BLYP predicts that TiRu₂Al in Fm3̄m, cubic (same cell size and shape as TiNi₂Al) has a density of states N(E) averaged over approximately E_F ± 0.2 eV of 0.830 states/eV per atom and a mean carrier speed at the Fermi energy of 3.572 10⁵ m/s.
DFT (PBE) predicts that RuCo in Pm-3m (remark: without LO-TO splitting) has a maximum zone-center phonon frequency (no LO-TO splitting) of 208 cm-1.
SevenNet-0 (machine-learned potential) gives VSnS₄ in Cmmm, orthorhombic (P = 6 GPa) a volume per atom of 19.6 A^3/atom.
GFN1-xTB (tight binding) gives Ga₂AlP₃ in P3m1, trigonal (+1% axial strain in the [0001] direction) a volume per atom of 22.2 A^3/atom.
r2SCAN meta-GGA predicts that In6WO12 in R-3 (-1% uniaxial strain along [1-100]) has a total energy per atom referenced to zero strain of 0.688 meV per atom and a uniaxial tensile stress (negative in compression) of -1.581 GPa.
EAM (force field) predicts that TiPtCuAl3 in Amm2 (at 3 GPa) (remark: doubtful: it relaxed to a cell whose proportions differ from the given one's by over 8%) has a volume per atom of 15.0 A^3/atom.
HSE06@PBE predicts that Al₃Ta₃N₈ in Pm, monoclinic has a calculated electronic band gap of 3.24 eV.
DFT-LDA gives GaBAsSb in R3m, rhombohedral a hole effective mass m_h* harmonically averaged over directions of 0.154 m_0.